We ran ωB97X-D3(BJ) on gaseous Te(tBu)Cl⁺ (doublet, cation of: (tert-butyl)chlorotellurium) and found that its zero-point energy is 3.348 eV.
When gaseous Co(CF3)(CO)3⁺ (doublet, cation of: tricarbonyl(trifluoromethyl)cobalt) is calculated with ωB97X-D3(BJ), the zero-point energy is 1.056 eV.
We ran ωB97X-D3(BJ) on gaseous La(NEtMe)2(OH) (name: bis(ethylmethylamido)(hydroxo)lanthanum) and found that its zero-point energy is 6.292 eV.
When gaseous TaCl3(OiPr)2⁺ (doublet, cation of: trichlorodiisopropoxotantalum) is calculated with ωB97X-D3(BJ), the zero-point energy is 5.497 eV.
When gaseous Ti(NHtBu)(OMe)3 (name: (tert-butylamido)trimethoxotitanium) is calculated with ωB97X-D3(BJ), the zero-point energy is 7.194 eV.
When gaseous As(iPr)3 (name: triisopropylarsine) is calculated with ωB97X-D3(BJ), the zero-point energy is 7.748 eV.
We ran ωB97X-D3(BJ) on gaseous Mn(SiH3)(CO)4⁻ (doublet, anion of: tetracarbonyl(silyl)manganese) and found that its zero-point energy is 1.606 eV.
We ran ωB97X-D3(BJ) on gaseous GeH3(hmds)⁺ (doublet, cation of: (bis(trimethylsilyl)amino)germane) and found that its zero-point energy is 6.930 eV.
We ran ωB97X-D3(BJ) on gaseous CoCp(C4H6)⁻ (doublet, rearranged, anion of: (butadiene)(cyclopentadienyl)cobalt) (remark: a ground state's spin is unsure) and found that its zero-point energy is 4.573 eV.
We ran ωB97X-D3(BJ) on gaseous Zr(NMe2)3(OSiH3) (name: tris(dimethylamido)(siloxo)zirconium) and found that its zero-point energy is 7.478 eV.
We ran ωB97X-D3(BJ) on gaseous VEt4⁺ (triplet, rearranged, cation of: tetraethylvanadium) and found that its zero-point energy is 7.192 eV.
When gaseous AlMe2(NC4H8)⁻ (doublet, anion of: dimethyl(pyrrolidino)aluminium) is calculated with ωB97X-D3(BJ) (remark: the ion is at best metastable), the zero-point energy is 5.149 eV.
When gaseous W(CO)4(py)⁻ (doublet, anion of: tetracarbonyl(pyridine)tungsten) is calculated with ωB97X-D3(BJ), the zero-point energy is 3.304 eV.
We ran ωB97X-D3(BJ) on gaseous Ni(allyl)(hfac)⁻ (doublet, anion of: (allyl)(hexafluoroacetylacetonato)nickel) and found that its zero-point energy is 3.704 eV.
When gaseous Sc(NHMe)3⁻ (doublet, anion of: tris(methylamido)scandium) is calculated with ωB97X-D3(BJ) (remark: the ion is at best metastable), the zero-point energy is 4.283 eV.
When gaseous S(NHMe)(NEtMe) (name: (ethylmethylamido)(methylamido)sulfur) is calculated with ωB97X-D3(BJ), the zero-point energy is 4.568 eV.